First-principles data

Ga$_{3}$AlAs$_{2}$Sb$_{2}$ (Pm), Pb atom occupying a Ga lattice site (PbGa) (site 3 of 3), 1/12 substitution / LDA (remark: doubtful: it includes the strain energy of another functional's geometry) / substitutional energy 1.36 eV